When the reaction MoOF4* → MoOF3* + F* on Mo(111) is calculated with r²SCAN+rVV10//rev-vdW-DF2 (remark: this method puts whole depositions too far uphill), the reaction energy with each species adsorbed separately is -1.11 eV.